DFT results

harmonic transition-state theory on rev-vdW-DF2 gives the Al(CH3)3I* → Al(CH3)3* + I* step on a η2-CuAl(001) slab with Al/Cu termination, Miller indices referred to axes b < c < a (remark: this method missed its lab check on barriers; only an estimate, as no saddle converged) a log10 of the forward rate coefficient in s⁻¹ at 200 °C of 9.6, a log10 of the forward rate coefficient in s⁻¹ at 300 °C of 10.3, a log10 of the forward rate coefficient in s⁻¹ at 400 °C of 10.8 and a log₁₀(k_−1/s⁻¹), reverse step, per site with θ = 1 for each reacting adsorbate, T = 300 °C of 6.7.